{"compound": "wurtzite AlN with Mg on 12.5% of the cation sites and Zr on 12.5% of the cation sites, with the dopants filling adjacent basal planes in turn", "system": "stress-free, Al36Mg6Zr6N48 cell", "method": "r2SCAN+rVV10", "ε_11^S (static, ⊥ c)": 9.19, "static dielectric constant along c at fixed strain": 10.06}
{"compound": "wurtzite GaN co-doped with Zn (16.7% of cation sites) and Hf (16.7% of cation sites)", "system": "(0001) film at +2% biaxial strain, one quasi-random Ga32Zn8Hf8N48 cell", "method": "DFT-r2SCAN", "remark": "not checked against measurements", "ε_11^S (static, ⊥ c)": 11.41, "static dielectric constant along c at fixed strain": 15.02}
{"compound": "cation-deficient wurtzite Al0.75Sc0.25N with 2.08% of cation sites vacant to compensate O on 6.25% of anion sites", "system": "(0001) film at -2% biaxial strain, one quasi-random Al35Sc12N45O3 cell", "method": "DFT (LDA)", "remark": "not checked against measurements", "ε_11^S (static, ⊥ c)": 9.01, "static dielectric constant along c at fixed strain": 11.28}
{"compound": "wurtzite-type GaN with dysprosium substituted on 25% of the cation sites", "system": "stress-free, one quasi-random Ga36Dy12N48 cell", "method": "DFT (LDA)", "remark": "not checked against measurements", "ε_11^S (static, ⊥ c)": 11.25, "static dielectric constant along c at fixed strain": 13.65}